| crystal | symmetry | system | method | remark | result |
|---|---|---|---|---|---|
| reaction C6H6* → cyclo[CCHCHCHCHCH]* + H* on Si-terminated Mo3Si(110) precovered with 17.7 Si per nm² | - | slab area 1.35 × 10⁻¹⁴ cm² per cell | harmonic transition-state theory on optB88-vdW//rev-vdW-DF2 | the same calculation in rev-vdW-DF2 missed its lab check on clean surfaces' barriers; the search may have missed a lower arrangement of the layer | log₁₀ of the forward rate constant k$_f$ (s⁻¹) at 200 °C 0.9; log₁₀ of the forward rate constant k$_f$ (s⁻¹) at 300 °C 2.9; log₁₀ of the forward rate constant k$_f$ (s⁻¹) at 400 °C 4.2; log10 γ at 300 °C, γ = reaction probability per gas-surface collision -6.2 |
| adsorbed Al(N(CH$_3$)$_2$)3 on the aluminum-terminated (100) surface of NiAl | - | - | rev-vdW-DF2 | this method missed its lab check on binding energies | harmonic Gibbs free energy of adsorption at 10 Pa and 200 °C -1.89 eV; harmonic Gibbs free energy of adsorption at 10 Pa and 300 °C -1.59 eV; harmonic Gibbs free energy of adsorption at 10 Pa and 400 °C -1.28 eV |
| ordered ZnSe$_{0.25}$S$_{0.75}$ | P-43m | F$_\text{Se}$ center, atomically ordered alloy, each species in equilibrium with its pure elemental phase | r²SCAN with HSE06 band edges | not checked against measurements | defect formation energy with E$_F$ halfway between the VBM and CBM -1.16 eV; thermodynamically stable charge state at E$_F$ = E$_{VBM}$ + E$_g$/2 1 e |
| the aqueous equilibrium [Pb(H2PO4)(H2O)4]⁺ ⇌ [Pb(HPO4)(H2O)4] + H⁺ | - | ligand, in any protonation state: phosphate | ωB97M-V/C-PCM//B3LYP-D4 with no outer waters and a literature proton hydration energy | the same calculation in ωB97M-V/SMD missed its lab check | pKa value at 25 °C 3.1 |
| Bi on Ta's site in amorphous TaB2 | - | mean over sites | RPBE on r²SCAN geometries | not checked against measurements; a learned potential made the glass | substitution energy relative to bulk Bi and bulk Ta 5.62 eV |
| SiO2 on the polar faces of 4H-SiC | - | Si atom (bonded to 4 C at 1.74 to 1.90 Å; 2.8 Å from the defect's centre; 3.7 Å into the 4H-SiC from the interface at the Si face (0001) of 4H-SiC) at a Si vacancy (charge +1; spin moment 1 μB; 5.8 Å into the 4H-SiC from the interface at the Si face (0001) of 4H-SiC) in a stack | PBEsol ΔSCF on HSE06 geometries | atoms' shifts narrowly missed their lab check; one small model of the interface; atoms move off their sites; the frozen core made Si's shifts 12% too large in test molecules | initial-state (IS) core-level shift ΔE$_{IS}$ of Si 2p, with the mean binding energy inside defect-free 4H-SiC taken as zero -0.25 eV; final-state term of ΔBE(Si 2p) vs. avg. BE inside defect-free 4H-SiC -0.04 eV |
| O_i near the SiO$_2$/GaN interface, both polar faces of GaN | - | in the GaN layer, 0.1 Å from its Ga-polar (0001) boundary with SiO$_2$ (interface 1), 0 state bonded to 2 Si, -2 state to 2 Ga | HSE06 | one site in one model; this method missed its lab check | one third of the trace of the 17O hyperfine tensor A, atom with the most spin, charge state -1 -29.4 MHz |
| SnO | P4/nmm | litharge structure, in tension along [001], other stresses relaxed | r²SCAN+rVV10 | - | stored elastic energy at 13.8% elongation 20.1 meV/atom; stored elastic energy at 15% elongation 22.7 meV/atom; stored elastic energy at 17.5% elongation 27.9 meV/atom; stored elastic energy at 20% elongation 33.0 meV/atom |